Calculated properties

compound & symmetry & case & theory & remark & result \\
\hline
VTaC$_2$ & - & (100)-oriented film, about 13 Å thick, with W for the outermost V & TM & - & workfunction 3.99 eV \\
haydeeite (MgH$_6$Cu$_3$O$_6$Cl$_2$) & - & neutral Cu vacancy defect ($\mathrm{Vac_{Cu}}$), 36-atom cell & r2SCAN+D4 & doubtful: the moment doesn't fit the electron count, so bands are partly filled on this k-mesh & net spin magnetization integrated over the cell 3.377 μB; largest on-site spin moment 0.698 μB \\
NiAu$_2$Zn$_3$ & #123 & - & r2SCAN+rVV10 & - & calculated band gap E$_g$ 0.00 eV \\
Cr$_3$Co & #63 & - & MEAM (force field) & without LO-TO splitting & highest phonon wavenumber at q = 0 (without LO–TO splitting) 259 cm-1 \\
TiSbTe & Immm & - & HSE06 hybrid DFT & - & DOS near E$_F$ (about ±0.4 eV) 0.177 states/eV per atom \\
Ga$_7$AlSe$_5$S$_3$ & #156 & neutral S vacancy defect ($\mathrm{Vac_{S}}$) (site 2 of 3), 48-atom cell & HISS & - & calculated largest E$_g$ near the Fermi energy 1.103 eV; calculated occupied-unoccupied gap 1.103 eV \\
tungsten digermanide (WGe$_2$) & #139 & Sn atom occupying a W lattice site ($\mathrm{Sn_{W}}$), 1 in 9 & r2SCAN+SOC & - & substitution energy 3.84 eV \\
MgNi & P63/mmc & (10-10) surface, 8.6 Å film & r2SCAN meta-GGA & - & surface energy 1.55 J m⁻² \\